First-principles data

formula	space group	method	formation energy per atom [eV/atom]
AlSiTe3	C2/m	rVV10	-0.22